Computed values

Calculations on Ba2ZrTiO6 [P4/mmm, tetragonal] ((110) plane strained biaxially by -2%) with DFT (PBEsol) yield a ΔE vs. the undeformed cell of 13.50 meV/atom and a direction-averaged in-plane stress σip (positive for tension) of -8.010 GPa.
With Tersoff (force field), we obtain for GeSi2 [Imm2, orthorhombic] (+1.6% biaxial strain parallel to (001), zero out-of-plane strain) a ΔE vs. the undeformed cell of 6.640 meV/atom and a direction-averaged in-plane stress σip (positive for tension) of 3.082 GPa.
Calculations on Sn2GeSi [P-4m2, tetragonal] ((001) plane strained biaxially by -1%) with r2SCAN+rVV10 yield a ΔE vs. the undeformed cell of 1.864 meV/atom and a direction-averaged in-plane stress σip (positive for tension) of -1.086 GPa.
With DFT (PBEsol), we obtain for PbSnTe2 [P4/mmm, tetragonal] (under uniaxial strain of +2.4% in the [001] direction) a ΔE vs. the undeformed cell of 6.753 meV/atom and a uniaxial stress σ (positive in tension) of 2.665 GPa.
With PET-MAD-S 1.6 (machine-learned potential), we obtain for CdZnO2 [P3m1, trigonal] ((0001) plane strained biaxially by -1%) a ΔE vs. the undeformed cell of 1.263 meV/atom and a direction-averaged in-plane stress σip (positive for tension) of -1.486 GPa.
With PBE+D3(BJ), we obtain for In4Se3S [P3m1, trigonal] ((0001) plane strained biaxially by +1.5%) a ΔE vs. the undeformed cell of 2.576 meV/atom and a direction-averaged in-plane stress σip (positive for tension) of 1.120 GPa.
Calculations on LaAsTe [Pnma, orthorhombic] ((001) plane strained biaxially by +2.4%) with DFT (r2SCAN) yield a ΔE vs. the undeformed cell of 12.11 meV/atom and a direction-averaged in-plane stress σip (positive for tension) of 2.730 GPa.
With PET-OMAD-S (machine-learned potential), we obtain for Pb2Nb2O7 [Fd-3m] (-2.4% biaxial strain in the (001) plane) a ΔE vs. the undeformed cell of 12.01 meV/atom and a direction-averaged in-plane stress σip (positive for tension) of -5.934 GPa.
Calculations on Al3As2Sb [Cm, monoclinic] ((001) plane strained biaxially by +2%) with DFT (r2SCAN) yield a ΔE vs. the undeformed cell of 7.516 meV/atom and a direction-averaged in-plane stress σip (positive for tension) of 2.371 GPa.
With SevenNet-0 (machine-learned potential), we obtain for Mg2ZnO3 [P-3m1, trigonal] (under uniaxial strain of +2% in the [0001] direction) a ΔE vs. the undeformed cell of 2.913 meV/atom and a uniaxial stress σ (positive in tension) of 4.828 GPa.
With PET-MAD-S 1.6 (machine-learned potential), we obtain for NiAgCu2 [I-4m2, tetragonal] (under uniaxial strain of +2.4% in the [110] direction) a ΔE vs. the undeformed cell of 2.917 meV/atom and a uniaxial stress σ (positive in tension) of 3.011 GPa.
Calculations on a freestanding sheet of MoO3 (in-plane εxx = εyy = +2%) with DFT (PBEsol) yield a ΔE vs. the undeformed cell of 6.307 meV/atom and an average in-plane stress (tensile positive) of 2.982 N/m.